{"formula": "α-quartz SiO2", "sg": "P3221", "case": "Mg on Si's site next to Zr on Si's site, charge -2", "xc": "DFT-r2SCAN", "remark": "such values missed their lab check", "initial-state Si 2p core-level binding energy shift relative to the pristine crystal for an atom 4.8 Å from the defect center [eV]": -1.53, "initial-state O 1s core-level binding energy shift relative to the pristine crystal for an atom 4.9 Å from the defect center [eV]": -1.30}
{"formula": "hafnon (HfSiO4)", "case": "defect pair of O-site F and a Hf monovacancy (F(O)–V(Hf)), charge state -1", "xc": "DFT-r2SCAN", "remark": "such values missed their lab check", "initial-state Si 2p core-level binding energy shift relative to the pristine crystal for an atom 3.9 Å from the defect center [eV]": -0.94}